Calculated properties

| crystal | space group | system | method | remark | result | experiment |
|---|---|---|---|---|---|---|
| LaTaN2O | Pmc21 | - | rev-vdW-DF2 | - | calculated largest gap near EF 1.291 eV; calculated energy of the lowest unoccupied state relative to the highest occupied state 1.291 eV | LaTaN2O (phase not stated): optical gap 2.0 eV (powder, diffuse reflectance onset) |
| delafossite AgInO2 | R-3m | Cr substituting for In, 1 in 7 | PBEsol | doubtful | calculated largest gap near EF 0.348 eV | undoped AgInO2 (α, delafossite, R-3m): band gap 1.92 eV |
| Mg4Zn4S7Se | Pm | Cl_{S} (site 5 of 7), 1 of 14 replaced | r²SCAN | doubtful | calculated largest gap near EF 1.359 eV; calculated energy of the lowest unoccupied state relative to the highest occupied state 0.101 eV | - |
| kesterite Cu2ZnSnS4 | - | Ca_{Sn}, 1 of 4 replaced | BEEF-vdW | doubtful: the result may have an error that comes from the set-up or the analysis | calculated largest gap near EF 0.472 eV | - |